First-principles data

| compound | symmetry | method | remark | result |
|---|---|---|---|---|
| Pt$_{2}$CrTiO$_{6}$ | P-1, no. 2 | r2SCAN+U | the magnetic order is undecided | largest site-resolved magnetic moment 2.38 μB; magnetisation μ$_{0M}$ 0.00 T; modulus of the electron spin polarization P(E$_{F}$) 1 %; energy gain of the FM state over the most stable alternative spin configuration -25 meV per magnetic atom |
| Mn$_{2}$HfO$_{6}$ | P-31m, no. 162 | r2SCAN+U | - | largest site-resolved magnetic moment 2.57 μB; magnetisation μ$_{0M}$ 0.00 T; energy gain of the FM state over the most stable alternative spin configuration -2 meV per magnetic atom |
| Cr$_{2}$Sn | Fmmm, no. 69 | r2SCAN | - | largest site-resolved magnetic moment 3.66 μB; magnetisation μ$_{0M}$ 0.00 T; modulus of the electron spin polarization P(E$_{F}$) 0.00 %; energy gain of the FM state over the most stable alternative spin configuration -463.3 meV per magnetic atom |
| KLi$_{2}$Ca$_{4}$Fe$_{8}$As$_{8}$P$_{4}$ | C2/m, no. 12 | r2SCAN | - | largest site-resolved magnetic moment 2.69 μB; magnetisation μ$_{0M}$ 0.00 T; modulus of the electron spin polarization P(E$_{F}$) 0.00 %; energy gain of the FM state over the most stable alternative spin configuration -272 meV per magnetic atom |
| Ti$_{2}$CrSn$_{4}$ | P-1, no. 2 | r2SCAN | - | largest site-resolved magnetic moment 3.34 μB; modulus of the electron spin polarization P(E$_{F}$) 4 %; energy gain of the FM state over the most stable alternative spin configuration -154 meV per magnetic atom |
| layered LiVO$_{2}$ | R-3m, no. 166 | r2SCAN+U | - | largest site-resolved magnetic moment 1.48 μB; magnetisation μ$_{0M}$ 0.00 T; energy gain of the FM state over the most stable alternative spin configuration -57 meV per magnetic atom |
| Ni$_{3}$(PO$_{4}$)$_{2}$ | P2$_{1}$/c, no. 14 | r2SCAN | - | largest site-resolved magnetic moment 1.70 μB; magnetisation μ$_{0M}$ 0.00 T; energy gain of the FM state over the most stable alternative spin configuration -10 meV per magnetic atom |
| Mo$_{3}$Fe$_{2}$SiC | Fd-3m, no. 227 | r2SCAN | - | largest site-resolved magnetic moment 2.58 μB; magnetisation μ$_{0M}$ 0.00 T; modulus of the electron spin polarization P(E$_{F}$) 0.00 %; energy gain of the FM state over the most stable alternative spin configuration -34 meV per magnetic atom |